Calculated properties

| formula | symmetry | case | functional | remark | result |
|---|---|---|---|---|---|
| fourth intermediate in the aqueous cleavage of the Ti-O bond of Ti(OH)2F-OTi(OH)3 (a cluster model of TiO2) by H2O2 (keeping its O-O bond) | - | 3 further explicit waters, etchant at 1 mol/L, a path on which the metal first binds the new group; at this point: with the bond whole and a new group other than water on the metal | B3LYP-D4/C-PCM | - | titanium–oxygen separation along the bond to the leaving group 2.006 Å |
| bare TiN(100) | - | reaction Hf(NMe2)4 → C8H23HfN4* + H* (by C-H scission, on the surface's metal atoms; Hf(NMe2)4 = tetrakis(dimethylamido)hafnium), 1.16 nm² cell, gas at 10 Pa | transition-state theory on optB88-vdW//r²SCAN+rVV10 | r2SCAN+rVV10 missed its lab check on sticking probabilities; crowded by its periodic images | Arrhenius activation energy Ea with the adsorbed state as initial state, T = 250 °C 0.88 eV; log10 of the first-order rate constant for reaction of the adsorbed species, in s⁻¹, at 250 °C 3.7; log10(k_rev/s⁻¹) at 250 °C 6.2; log10 of the reaction probability at 250 °C 0.0 |
| Cl₂ precursor or reactant on an unpassivated cubic TaN (100) surface, distorted | - | coverage 0.65 per nm², reacted: split into 2 × Cl (on Ta), 1 Cl-Cl bond opened | r²SCAN+rVV10 | the thin slab distorts; the surface is metastable, as it has a lower form | nonlocal dispersion contribution to the adsorption energy -0.17 eV |
| an O vacancy near the interface of amorphous SiO2 on amorphous InGaZnO4 | - | 4.2 Å into the amorphous InGaZnO4 from interface 1, at a site bonded to 1 Ga + 2 In | TASK | one site in one model; the glass itself may hold the carrier; a nearby site is lower; a lower state of another sort isn't counted; not converged with the cell's size; a lower structure may be missing; the same calculation in HSE06 missed its lab check | (+2/0) charge transition level above the VBM of amorphous InGaZnO₄ 1.85 eV |
| gaseous IrHCl3 | - | name: trichlorohydridoiridium | ωB97M-V//ωB97X-D3(BJ) | - | weight of Ir-centered 5d orbitals in the relaxed anion's excess-electron orbital 66 %; weight of Cl-centered 3p orbitals in the relaxed anion's excess-electron orbital 33 %; root-mean-square radius of the excess electron's orbital at the optimized anion geometry 1.8 Å |
| Al(CH₃)ClF adsorbed on the Al/Ir-terminated IrAl(110) surface | - | - | optB88-vdW//rev-vdW-DF2 | the same calculation in rev-vdW-DF2 missed its lab check on binding energies | free energy of adsorption with harmonic vibrational contributions at 200 °C and 10 Pa -0.70 eV; free energy of adsorption with harmonic vibrational contributions at 300 °C and 10 Pa -0.42 eV; free energy of adsorption with harmonic vibrational contributions at 400 °C and 10 Pa -0.15 eV |
| gaseous InCl(NEt2) | - | name: chloro(diethylamido)indium | ωB97M-V//ωB97X-D3(BJ) | - | weight of In-centered 5s orbitals in the relaxed anion's excess-electron orbital 42 %; weight of In-centered 5p orbitals in the relaxed anion's excess-electron orbital 23 %; weight of N-centered 2p orbitals in the relaxed anion's excess-electron orbital 13 %; weight of Cl-centered 3p orbitals in the relaxed anion's excess-electron orbital 11 %; root-mean-square radius of the excess electron's orbital at the optimized anion geometry 2.1 Å |
| pristine Cu(111) | - | RuO4 adsorbed on a full inhibitor layer of (dimethylamino)dimethyl(octyl)silane (bound by SiMe2(nOct)(NMe2) → SiC12H28N* + ½ H2; 1.3 per nm²), surface cell area 1.48 nm², p = 10 Pa | transition-state theory on optB88-vdW//r²SCAN+rVV10 | not checked against measurements; with estimated vibrations | log10 of the equilibrium fractional coverage of the molecular (non-dissociated) precursor state at 250 °C, ignoring its reactions 0.0 |
| ordered Hf₀.₅Zr₀.₅O₂ | Pc, #7 | Al at the Zr position, polar orthorhombic phase, Hf and Zr in alternate (001) planes, charge 0, spin 1/2, about C1 symmetry, nucleus: Zr with 7 O at 2.04 to 2.29 Å, 3.68 Å from the atom with the most spin | PBEsol on HSE06 geometries | a lower, rearranged state exists; the isotropic part is numerically unsure by about 3 MHz; the isotropic part lacks core polarization | isotropic hyperfine parameter a for zirconium-91 3.68 MHz |
| Ag substituting for one Si atom at a depth of 4.1 Å in Si-terminated NbSi₂(101̄2) | - | - | r²SCAN+rVV10 on rescaled rev-vdW-DF2 geometries | the same calculation in rev-vdW-DF2 missed its lab check on pure metals | reaction energy ΔE for host + Ag(s) → Ag-substituted host + Si(s) 2.61 eV |
| sapphire (aluminum oxide) | - | C at the O position complexed with an O vacancy, charge -1, spin 1/2, about C1 symmetry, nucleus: Al with 5 O at 1.86 to 1.97 Å, with the most spin | PBEsol on HSE06 geometries | the isotropic part lacks core polarization | ²⁷Al isotropic hyperfine coupling constant 329 MHz; b(²⁷Al) = (A∥ − A_iso)/2 18.4 MHz |
| amorphous SiO₂ bearing 4.1 OH groups per square nanometer | - | C atom (in a molecule with no bond to the surface; bonded to H, O and C) of intact adsorbed MeCHO, adsorbed at an areal density of 0.69/nm² | r²SCAN ΔSCF on r²SCAN+rVV10 geometries | not checked against measurements; one small patch, and a learned potential made the glass; the surface is metastable, as it has a lower form; at best metastable, as a reacted form is lower; less sure, as electrons probably drifted into a level that the hole pulls down | core-level C 1s binding-energy shift (relative to C bonded to H, O and C in gaseous MeCHO) 0.40 eV; final-state (screening) part of the C 1s shift (relative to C bonded to H, O and C in gaseous MeCHO) -1.04 eV |
| [Ga(CHN₄)(H₂O)₅]²⁺(aq) | - | octahedral, singlet, ligand bound by 1 ring N; ligand, in any protonation state: tetrazolate | B3LYP-D4/C-PCM with no outer waters | - | bond length r(O-H) at the H bearing the most positive charge 0.974 Å; zero-point energy (ZPE) 429.7 kJ mol⁻¹; coordination number of Ga 6 |
| H_i near the SiO₂/4H-SiC interface, polar (0001) and (000-1) faces | - | 4.6 Å into the 4H-SiC from interface 1, the Si face, (0001), of 4H-SiC against SiO2, bonded to 1 C + 1 Si at charge +1, bonded to 3 Si at charge -1 | HISS | one site in one model; shallow levels aren't counted; its depth differs with its charge | favored charge state with the Fermi energy at the 4H-SiC VBM 1 e; stable charge q for a Fermi energy at the 4H-SiC conduction-band edge -1 e |
| elementary step SiHI* → SiI* + H* at the Co/Si-terminated (100) surface of CoSi | - | - | rev-vdW-DF2 | this method missed its lab check; a bond is so stretched that an adsorbate may be little more than its pieces | reaction barrier measured from the adsorbed reactant 0.09 eV |
| tungsten (W) | Im3̄m, #229 | freestanding [110]-oriented nanowire, 1.04 nm in diameter,, periodic cell of 24 atoms, current parallel to the wire, at 300 K | PBEsol on rescaled r²SCAN geometries | not checked against measurements | ballistic electrical conductance for a chemical potential shift of -0.2 eV 9.23 G₀; ballistic electrical conductance for a chemical potential shift of -0.1 eV 8.19 G₀; ballistic electrical conductance for a chemical potential shift of +0.1 eV 7.54 G₀; ballistic electrical conductance for a chemical potential shift of +0.2 eV 6.55 G₀ |